BaCaSn2O6 in P4/mmm, tetragonal / DFT-LDA (remark: doubtful) / calculated lowest direct bandgap 2.458 eV
Al4TeSe2S in P3m1, trigonal, with the lattice vectors of Ga4TeSe2S / PBE+D3(BJ) / directional harmonic mean hole mass ⟨1/mh*⟩⁻¹ 0.330 m₀